Formula & Space group & Method & GH [GPa] & VRH-averaged elastic modulus E [GPa] & Stiffness matrix element C11 [GPa] & Stiffness matrix element C12 [GPa] & Stiffness matrix element C13 [GPa] & Stiffness matrix element C33 [GPa] \\
\hline
Cd2ZnSeTe2 & P3m1, trigonal & Stillinger-Weber (force field) & 22.81 & 59.25 & 83.67 & 34.42 & 30.86 & 82.46 \\
Na3AuBr4 & I4/mmm, tetragonal & PET-OMAD-S (machine-learned potential) & 8.71 & 23.33 & 40.38 & 5.70 & 22.48 & 46.66 \\